PET-OMat-S (machine-learned potential) predicts that Hf4SnPbAs6 (hafnium tin lead arsenide) (I-42m) (remark: without LO-TO splitting) has a highest-frequency Γ mode without LO–TO splitting of 232 cm⁻¹.